Simulation summary

| crystal | symmetry | method | maximum local moment m_max [μ_B] | saturation magnetic polarisation Js [T] |
|---|---|---|---|---|
| La2CoTiS5 | Pnma | r²SCAN+rVV10 | 1.78 | 0.00 |